Calculated properties

We ran binary-encounter-Bethe (BEB) theory on G0W0 levels//ωB97X-D3(BJ) on gaseous SiF3(OCH2CF3) (name: trifluoro(2,2,2-trifluoroethoxy)silane) (remark: not checked against measurements) and found that its total electron-impact ionization cross section at 15 eV is 0.157 Å², its total electron-impact ionization cross section at 20 eV is 1.64 Å², its total electron-impact ionization cross section at 30 eV is 5.92 Å², its total electron-impact ionization cross section at 50 eV is 10.8 Å², its total electron-impact ionization cross section at 70 eV is 12.9 Å² and its total electron-impact ionization cross section at 100 eV is 13.9 Å².
When gaseous BrF2 (name: bromine difluoride) is calculated with binary-encounter-Bethe (BEB) theory on G0W0 levels//ωB97X-D3(BJ) (remark: not checked against measurements), the total electron-impact ionization cross section at 15 eV is 0.277 Å², the total electron-impact ionization cross section at 20 eV is 1.36 Å², the total electron-impact ionization cross section at 30 eV is 3.25 Å², the total electron-impact ionization cross section at 50 eV is 5.19 Å², the total electron-impact ionization cross section at 70 eV is 5.90 Å² and the total electron-impact ionization cross section at 100 eV is 6.11 Å².